First-principles data

With DFT-r2SCAN, we obtain for a freestanding sheet of TiSTe an E_vac − EF of 5.07 eV.